r2SCAN molecular dynamics predicts that the recoil ejection of GeF from the surface of surface formed when 3.1 F atoms per nm² are added to clean Ge(100) with p(2×2) dimer buckling (COM kick to GeF along the outward normal, E_recoil = 5.666 eV, 3 Ge-Ge bonds to slab, group's Ge at depth 1.67 Å from topmost atom, A_cell = 1.28 nm², T = 0 K, one run) has a peak restoring force on the GeF group of 3.23 eV/Å, a GeF rise at max. force of 0.97 Å, an outgoing polar angle θ_out of GeF at the point of escape of 18 degrees, a lateral kinetic energy of GeF as it clears the surface of 0.05 eV, a rovibrational kinetic energy of GeF as it clears the surface of 0.12 eV and a slab kinetic energy as GeF clears the surface of 0.34 eV.